Computed values

We ran r²SCAN+U on CuNi2O3 [C2/c, no. 15] and found that its elastic shear modulus is 77 GPa and its tensile modulus is 203 GPa.
When F6FeO6Ta2W [R-3, no. 148] is calculated with r²SCAN+U+rVV10, the elastic shear modulus is 40.3 GPa and the tensile modulus is 79.5 GPa.
We ran r²SCAN+U on Na2Cu3O4 [C2/m] and found that its elastic shear modulus is 35 GPa and its tensile modulus is 93 GPa.
We ran r²SCAN+rVV10 on CaIn2Te4 [P4/nbm] and found that its elastic shear modulus is 14 GPa and its tensile modulus is 36 GPa.
When O3-NaO2Rh [R-3m, no. 166] is calculated with r²SCAN, the elastic shear modulus is 76 GPa and the tensile modulus is 192 GPa.
When Ag5KTe3 [P4_2/mnm, no. 136] is calculated with r²SCAN+rVV10, the elastic shear modulus is 12 GPa and the tensile modulus is 33 GPa.
When BrCMgSc [P6_3mc, no. 186] is calculated with r²SCAN, the elastic shear modulus is 36 GPa and the tensile modulus is 93 GPa.
When Cu5O4 [P4/mbm, no. 127] is calculated with r²SCAN+U, the elastic shear modulus is 31 GPa and the tensile modulus is 87 GPa.